Simulation summary

Task: estimate the r2SCAN meta-GGA result for an In atom (with a share of the trapped electrons; neighbours O at 2.09, 2.15, 2.21 and 2.34 Å; nearest metal Zn at 2.93 Å; 2.01 Å from the defect) at an O vacancy (charge 0; the missing O was bonded to 4 In; nearest metals In at 2.0 Å, In at 2.0 Å, In at 2.5 Å, In at 2.6 Å and In at 3.3 Å) in amorphous In-Zn oxide (In:Zn = 2:1) (remark: a learned potential made the glass; it may ionize in a larger cell; includes a lasting rearrangement of the glass).
Answer: s-electron gain inside the atomic sphere vs. the same atom with no defect 0.16

Task: estimate the r2SCAN meta-GGA result for a Zn atom (with a share of the trapped electrons; neighbours O at 1.94, 1.95 and 2.00 Å; nearest metal In at 2.61 Å; 3.31 Å from the defect) at interstitial H (charge -1; as a hydroxyl; nearest metals In at 2.5 Å, In at 2.6 Å, In at 2.8 Å, In at 2.9 Å and In at 3.3 Å) in a-InZnO (In:Zn = 1:2) (remark: a learned potential made the glass; metals trap two of the electrons, and in HSE06 such forms are almost never as stable as charge +1; includes a lasting rearrangement of the glass).
Answer: s-electron gain inside the atomic sphere vs. the same atom with no defect 0.07

Task: estimate the r2SCAN meta-GGA result for an In atom (with a share of the trapped electrons; neighbours O at 2.12, 2.13, 2.27 and 2.38 Å; nearest metal Ga at 2.76 Å; 1.62 Å from the defect) at an O vacancy (charge 0; the missing O was bonded to 2 In and 1 Ga; nearest metals In at 1.6 Å, Ga at 1.7 Å, In at 2.2 Å, In at 3.1 Å and Zn at 3.5 Å) in amorphous In-Ga-Zn-O (In:Ga:Zn = 3:1:1) (remark: a learned potential made the glass).
Answer: s-electron gain inside the atomic sphere vs. the same atom with no defect 0.08

Task: estimate the r2SCAN meta-GGA result for a Zn atom (with a share of the trapped electrons; neighbours O at 1.92 and 2.06 Å; nearest metal Zn at 2.54 Å; 2.66 Å from the defect) at an O vacancy holding one H (charge -1; as H on metal; the missing O was bonded to 1 In and 3 Zn; nearest metals Zn at 2.2 Å, Zn at 2.2 Å, Zn at 2.2 Å, In at 2.3 Å and Zn at 2.7 Å) in amorphous In-Zn oxide (In:Zn = 1:1) (remark: a learned potential made the glass; it may ionize in a larger cell; metals trap two of the electrons, and in HSE06 such forms are almost never as stable as charge +1).
Answer: s-electron gain inside the atomic sphere vs. the same atom with no defect 0.15

Task: estimate the r2SCAN meta-GGA result for a Ga atom (with a share of the trapped electrons; neighbours O at 1.84, 1.92 and 2.01 Å; nearest metal In at 2.61 Å; 2.63 Å from the defect) at interstitial H (charge -1; as a hydroxyl; nearest metals Ga at 2.5 Å, Ga at 2.6 Å, In at 2.8 Å, Ga at 2.8 Å and Ga at 3.6 Å) in amorphous In-Ga-Zn-O (In:Ga:Zn = 1:4:1) (remark: a learned potential made the glass; metals trap two of the electrons, and in HSE06 such forms are almost never as stable as charge +1).
Answer: s-electron gain inside the atomic sphere vs. the same atom with no defect 0.15

Task: estimate the r2SCAN meta-GGA result for an In atom (with a share of the trapped electrons; neighbours O at 2.11, 2.12, 2.24 and 2.39 Å; nearest metal Ga at 2.65 Å; 3.33 Å from the defect) at interstitial H (charge -1; as a hydroxyl; nearest metals In at 2.4 Å, Ga at 2.4 Å, In at 2.6 Å, In at 2.6 Å and In at 3.1 Å) in a-InGaO (In:Ga = 2:1) (remark: a learned potential made the glass; metals trap two of the electrons, and in HSE06 such forms are almost never as stable as charge +1; includes a lasting rearrangement of the glass).
Answer: s-electron gain inside the atomic sphere vs. the same atom with no defect 0.11

Task: estimate the r2SCAN meta-GGA result for a Ga atom (with a share of the trapped electrons; neighbours O at 1.85, 1.86 and 2.00 Å; nearest metal In at 2.79 Å; 1.47 Å from the defect) at an O vacancy (charge 0; the missing O was bonded to 2 In and 1 Ga; nearest metals Ga at 1.5 Å, In at 1.8 Å, In at 2.3 Å, Ga at 3.4 Å and Ga at 3.4 Å) in a-InGaO (In:Ga = 1:2) (remark: a learned potential made the glass).
Answer: s-electron gain inside the atomic sphere vs. the same atom with no defect 0.08

Task: estimate the r2SCAN meta-GGA result for a Zn atom (with a share of the trapped electrons; neighbours O at 2.00, 2.04 and 2.09 Å; nearest metal Zn at 2.60 Å; 4.53 Å from the defect) at interstitial H (charge -1; as a hydroxyl; nearest metals Zn at 2.5 Å, Zn at 2.5 Å, Zn at 2.5 Å, Zn at 2.6 Å and Zn at 3.1 Å) in amorphous In-Zn oxide (In:Zn = 1:5) (remark: a learned potential made the glass; it may ionize in a larger cell; metals trap two of the electrons, and in HSE06 such forms are almost never as stable as charge +1).
Answer: s-electron gain inside the atomic sphere vs. the same atom with no defect 0.07